According to MACE-MPA-0 (machine-learned potential), BaSr₂SnO (space group #123) has a lowest Γ-point phonon frequency excluding acoustic modes (imaginary reported as negative) of 55.00 1/cm.